Computed values

With r2SCAN on HSE06 geometries, we obtain for aluminum on the silicon site complexed with aluminum on the silicon site in 3C-SiC (3C polytype, charge -1, spin 1/2, about C2v symmetry, nucleus: C with 4 Si at 1.87 to 1.89 Å, 3.0 Å from the atom with the most spin, mean of 4 alike) a Voronoi spin population of the atom of 0.024 electrons.

Calculations on an O vacancy near the SiO2/Si0.5Ge0.5(001) interface, with Si0.5Ge0.5 strained to Si (0.9 Å into the Si0.5Ge0.5 from interface 1, total charge 0, reaction: Si-Si + H2O → Si-OH + H-Si) with RPBE (remark: one path at one site in one model; the bonds that change differ from those named; not checked against measurements) yield an activation energy for the reverse reaction, Ea,r of 1.30 eV.

With LAK on r2SCAN geometries, we obtain for an O atom (bonded to 1 In and 3 Zn at 1.89 to 2.28 Å) in amorphous In-Zn mixed oxide with a molar In-to-Zn ratio of 1:2 (defect-free, melt-quenched sample 4) (remark: such values missed their lab check; a learned potential made the glass) a NQCC C_Q for ¹⁷O of 2.26 MHz.

Calculations on the chlorine interstitial in RhSi (#62) (ground-state site, kick-out geometry with Cl on the Si site, Cl neighbors: 4 Rh and 3 Si, matrix Si shifted off-lattice, Cl source: HCl, by-product: H2) with DFT (r2SCAN) (remark: not checked against measurements) yield a dissolution energy neglecting zero-point vibrations of 5.95 eV and a ZPE-corrected solution energy of 5.95 eV.

Calculations on Li-doped monoclinic HfO2 (P21/c) with Li on 6.25% of cation sites and charge-compensating vacancies on 4.69% of O sites (zero stress, one Hf30Li2O61 special quasirandom structure (SQS)) with DFT (r2SCAN) (remark: not checked against measurements) yield an energy relative to the polar o-phase (Pca2_1) of -55.2 meV per formula unit.

Calculations on a regular Si-N bond near the interface of nitrided SiO2 on the polar faces of 4H-SiC (0.3 Å into the amorphous SiO2 from interface 1, the Si face, (0001), of 4H-SiC against nitrided SiO2, total charge 0, reaction: among the atoms of Si-N + HCl, a step that breaks Si-C and Cl-H and forms Si-Cl, Si-C and N-H) with hybrid DFT (HSE06) (remark: one path at one site in one model; the reactants have a lower arrangement; not checked against measurements) yield a ΔE = E_final − E_initial of -1.47 eV.

With r2SCAN on r2SCAN+rVV10 geometries, we obtain for a surface O atom (bonded to 3 Cu, and to Hf of the adsorbate; 0.1 Å above the adsorbate-free surface's top heavy atom) beside intact adsorbed HfCp(NMe2)3 on bare, unpassivated (111) Cu2O (0.81 nm⁻² coverage) (remark: another termination may be more stable; the surface is metastable, as it has a lower form; partly dissociated, with a bond stretched by over 18%) a net Bader charge of the oxygen atom in the ground state of -1.17 e and a QTAIM charge of O in the presence of the core hole, including the hole's charge of -0.77 e.

With ωB97M-V/SMD//B3LYP-D4, we obtain for the Ge(GeH3)F2-H + CH3CO3H reaction (Ge–H oxidation in water, Ge cluster model) (3 additional explicit water molecules, 1 M etchant, stepwise oxidation) (remark: this method missed its lab check; in ωB97M-V/SMD it lies below a neighboring minimum, so is no barrier from that side) a free energy of TS1 (Ge–O formation with H transfer) relative to the isolated reactants at 25 °C of 33.7 kJ/mol.

With hybrid DFT (HSE06), we obtain for a Si dangling bond (backed by two Si and one O) with added H near the interface of Al-doped HfO2/SiO2 on Si(001) (0.5 Å into the Si from interface 4, the lower (001) face of Si against SiO2) (remark: one site in one model; a lower structure may be missing; this method missed its lab check) a hydrogen binding energy at εF = ε_VBM(Si), taking interstitial H at a depth of 6.5 Å in Si as the reference (positive when binding is favourable) of 1.94 eV, a BE vs. interstitial H at depth 6.5 Å in Si (EF at Si midgap, positive = bound) of 2.78 eV and a BE vs. interstitial H at depth 6.5 Å in Si (EF at Si CB edge, positive = bound) of 2.64 eV.

With rev-vdW-DF2, we obtain for stepped Ir(211) with one top-plane Ir atom replaced by Nb a vertical position of Nb above the clean surface's outermost atoms of 0.08 Å, an off-site relaxation distance of niobium of 0.13 Å, a closest niobium–iridium contact distance of 2.62 Å, a q_Bader(Nb) of 1.30 e and a largest host-lattice atomic displacement u_max of 0.06 Å.

With DFT (r2SCAN), we obtain for an O vacancy in the near-interface region of amorphous Al2O3 on (001)-oriented bixbyite In2O3 (4.0 Å into the amorphous Al2O3 from interface 1, at a site bonded to 3 Al, Fermi level at the VBM of bixbyite In2O3, against O2 molecules) (remark: one site in one model; not checked against measurements) a ΔHf (q = +1) of 3.63 eV and a ΔHf (q = 0) of 6.01 eV.

With hybrid DFT (HSE06), we obtain for interstitial F in amorphous Ga-Zn oxide (Ga:Zn = 2:1) (mean over 5 sites with 2 Ga around the defect's anion) (remark: a learned potential made the glass; not checked against measurements; a lower hop is often missed; one hop doesn't show how mobile it is) a minimum single-hop activation energy for F migration, q = -1 of 0.67 eV.